First-principles data

The P-H pair (P_Si–H_i) in quartz (silica) (space group P3_221, no. 154) (N↑ − N↓ equivalent to 0 μB at q = +2 and 1 μB at q = +1) was studied in DD-r2SCAN (remark: it has rearranged away from the named sites; one charge is never the lowest (negative U); the pair isn't bound at some charges), where its total mass-weighted distortion ΔQ (+2/+1) equals 7.18 amu^½ Å and its largest atom displacement on changing charge state, +2/+1 equals 1.04 Å.